DFT results

Formula	System	Functional	Remark	Result
dissociation of Ir(acac)2* into Ir(CH3C(O)CHC(CH2)O)(acac)* and H* on the Ir(100) surface	acac: acetylacetonate	r2SCAN+rVV10//rev-vdW-DF2	the same calculation in rev-vdW-DF2 missed its lab check; the barrier may be far too high, as the path may not begin at the reactant's lowest pose	activation energy from the adsorbed reactant 0.82 eV
reaction HCN* → CH* + N* on Si-terminated NbSi2(10-12) precovered with 2.0 N per nm²	cell cross-section 1.53 nm^2	optB88-vdW//rev-vdW-DF2	the same calculation in rev-vdW-DF2 missed its lab check on clean surfaces' barriers; the surface itself rearranges; the search may have missed a lower arrangement of the layer	activation energy from the adsorbed reactant 1.00 eV; reverse activation energy relative to the separately adsorbed products 1.76 eV; transition-state energy relative to that on the clean surface, both referenced to the gas phase 0.11 eV
reaction SiH3N(CH3)2* → N(CH3)2* + SiH3* on Si-terminated MnP-type RhSi(011) (axes b < a < c) precovered with 3.8 CH2CHCH2 per nm²	cell cross-section 1.58 nm^2	RPBE//rev-vdW-DF2	the layer rearranges into a higher form than its reference, and a lower one may exist; an adsorbed state may be short-lived; it may split as it lands; the layer has a lower arrangement that the search missed; only an estimate, as no saddle converged; the reactant is unbound in this method, so this means little	activation energy from the adsorbed reactant 0.41 eV
the reaction Co(CH3CH(CH3)NC(CH3)NC(CH3)CH3)* → Co* + CH3CH(CH3)NC(CH3)NC(CH3)CH3* on Co/Si-terminated CoSi(100)	-	optB88-vdW//rev-vdW-DF2	the same calculation in rev-vdW-DF2 missed its lab check; the path may rise further; only an estimate, as no saddle converged	activation energy from the adsorbed reactant 1.01 eV